When the reaction RuO4 → RuO3* + O* at a full inhibitor layer of thiophene (bound by thiophene → C4H4S*; 2.5 per nm²), less one molecule per cell, on bare Ru(0001) (1.57 nm² cell) is calculated with r2SCAN+rVV10 (remark: not checked against measurements; other bonds change too), the reaction energy before product desorption, relative to the separated reactants is -4.72 eV. When the C2H5 + O → CH3CH + OH reaction with all species adsorbed on W(110) is calculated with RPBE//rev-vdW-DF2 (remark: not checked against measurements), the ΔE_r (each adsorbed species calculated separately) is 0.85 eV. We ran r2SCAN+rVV10 on the reaction O-[C3H9Si]* + SiH2(NEt2)2 → O-SiH2(NEt2)* + [C3H9Si]NEt2 (SiH2(NEt2)2 = bis(diethylamino)silane) at a full inhibitor layer of (dimethylamino)trimethylsilane (bound by SiMe3(NMe2) + H* → SiC3H9* + C2H7N; 0.7 per nm²) on methylated amorphous SiO2 with 2.8 Si-CH3/nm² and 1.4 OH/nm² (model of SiOCH) (1.45 nm² cell) (remark: not checked against measurements; one patch of a glass that a learned potential made; the slab may have a lower form) and found that its reaction energy before product desorption, relative to the separated reactants is -0.52 eV and its overall energy change of reaction from isolated reactants to isolated products is 0.06 eV. We ran optB88-vdW//rev-vdW-DF2 on the RhCl3 + H → RhCl2 + HCl reaction with all species adsorbed on Rh(111) (remark: this method puts whole depositions too far uphill) and found that its ΔE_r (each adsorbed species calculated separately) is 1.18 eV.